| Formula | Space group | Theory | Calculated onset above band gap [eV] | Onset of direct absorption at 10 per μm [eV] | Direct absorption at 589 nm [per μm] | Efficiency of an ideal solar cell 0.5 μm thick by direct absorption [%] |
|---|---|---|---|---|---|---|
| Sr2ZnBiP | P21/m | r2SCAN+rVV10 shifted to the HSE06 gap | 0.12 | 1.76 | 27 | 23.8 |
| Na2PtS3 | C2/m | r2SCAN shifted to the HSE06 gap | 0.28 | 2.37 | 0.00 | 13.9 |
| SrCdTc2O8 | I-4 | r2SCAN shifted to the HSE06 gap | 0.25 | 1.65 | 10 | 23.3 |
| TlBa2YO5 | Cmc21 | r2SCAN shifted to the HSE06 gap | 0.20 | 3.43 | 0.00 | 9.0 |